Simulation summary

1. cubic GaCoRuTa in No. 216: GGA-PBEsol theoretical band gap 0.00 eV
2. triclinic K2RbBr3 in No. 1: r2SCAN+D4 volume 37.6 Å³/atom
3. (0 0 1) pyrite-type SiN2 surface, 6.7 Å thick film: GGA-PBEsol ionization energy 5.82 eV
4. L10 MnPt, Mg_Mn, 1 out of 16: GGA-PBEsol substitution energy -0.54 eV